Simulation summary

Crystal  Space group  Method  Result
SrMgZn  P4/nmm  PET-OMAD-S (machine-learned potential)  isotropic shear modulus μ (Hill approximation) 13.44 GPa; aggregate Young's modulus Y (VRH) 34.69 GPa; single-crystal elastic constant C11 39.82 GPa; single-crystal elastic constant C12 21.10 GPa; single-crystal elastic constant C13 22.87 GPa; single-crystal elastic constant C33 35.67 GPa
Ca₆GeO₈  Fm3̄m  DFT-PBEsol  isotropic shear modulus μ (Hill approximation) 73.02 GPa; aggregate Young's modulus Y (VRH) 180.2 GPa; single-crystal elastic constant C11 216.3 GPa; single-crystal elastic constant C12 61.35 GPa; single-crystal elastic constant C44 70.19 GPa; VRH Poisson's ratio 0.234
Cs₂K₂OBr₂  I4/mmm  SevenNet-l3i5 (machine-learned potential)  isotropic shear modulus μ (Hill approximation) 3.71 GPa; aggregate Young's modulus Y (VRH) 10.08 GPa; single-crystal elastic constant C11 27.04 GPa; single-crystal elastic constant C12 10.31 GPa; single-crystal elastic constant C13 4.55 GPa; single-crystal elastic constant C33 18.56 GPa
Cu₃TiS₂Te₂  Cmm2  PET-OMAD-S (machine-learned potential)  isotropic shear modulus μ (Hill approximation) 17.09 GPa; aggregate Young's modulus Y (VRH) 44.08 GPa; VRH Poisson's ratio 0.290; aggregate compressional wave velocity VP 3.298 km/s; transverse elastic wave velocity in the polycrystal 1.794 km/s; Debye temperature ΘD from the average sound velocity 213.3 K